First-principles data

ZnSiAs2 (zinc silicon diarsenide) (R3m), gallium replacing zinc (Ga_Zn), doped with 25% gallium | r2SCAN meta-GGA | near-Fermi-level density of states (DOS, window half-width ≈ 0.4 eV): 0.177 states/eV per atom
Ca2As(100) surface (I4/mmm), 6.9 Å thick film | SevenNet-l3i5+D3(BJ) (machine-learned potential) | surface energy γ: 0.64 J m⁻²
HfZrTi2O8 (I-4) | PBE0 | computed VBM–CBM gap: 5.55 eV
Re2C (P63/mmc), Ag substituting for Re, 1 in 16 | RPBE (remark: doubtful: it includes the strain energy of another functional's geometry) | ΔE_sub: 4.65 eV
Pt3Si2 (Cmcm) | PW91 | near-Fermi-level density of states (DOS, window half-width ≈ 0.4 eV): 0.323 states/eV per atom
PtSeTe (P-3m1), neutral selenium-on-tellurium antisite (Se_Te), cell size N_atoms = 24 | DFT (PBE) | avg. 1NN radial relaxation around the defect (+ outward, − inward): -0.030 angstrom | maximum change in position of a host atom: 0.095 angstrom
rock-salt strontium monosulfide(001) surface (Fm-3m), 12.0 Å thick film | HSE06@PBE | ionization potential: 5.25 eV
WMoTe4 (Pmn2_1) | optB88-vdW | near-Fermi-level density of states (DOS, window half-width ≈ 0.4 eV): 0.323 states/eV per atom
Si3C (P-4m2), neutral carbon vacancy (V_C), C-rich environment, 32 atoms per supercell | r2SCAN meta-GGA | formation energy E_f: 1.72 eV
CuSnO2 (P4mm) | LDA+U (remark: doubtful) | near-Fermi-level density of states (DOS, window half-width ≈ 0.2 eV): 0.382 states/eV per atom
W5Ge4Si6 (P1), arsenic replacing germanium (As_Ge) (site 4 of 4), 1 out of 8 | PET-OMAD-S (machine-learned potential) | ΔE_sub: 0.29 eV
Si3GeSn2 (P3m1), (11-20) surface, 4.1 Å film, hydrogen-capped | r2SCAN meta-GGA | ionization potential: 5.18 eV